Computed values

Formula; System; Theory; Remark; Result
Ru(CO)2 on Al-terminated RuAl(100) with 16.7 O atoms per nm² preadsorbed; 1.07 nm² cell; optB88-vdW//rev-vdW-DF2; "the same calculation in rev-vdW-DF2 missed its lab check on clean surfaces; the surface itself rearranges; the layer rearranges into a lower form than its reference; the layer has a lower arrangement that the search missed"; formation energy w.r.t. Ru(s) + CH4(g) + H2O(g) + H2(g) 3.29 eV
SiH3 adsorbed on a Ru(0001) slab already carrying 3.1 Me-amd per nm²; 1.59 nm² cell, Me-amd: N,N'-dimethylacetamidinate; rev-vdW-DF2; this method missed its lab check on clean surfaces; formation energy referenced to gas-phase SiH4 and H2 -2.00 eV